Simulation summary

Calculations on MoRu7Co2 [Cm] with HISS yield a density of states within about 0.4 eV of the Fermi level of 0.718 states/eV per atom.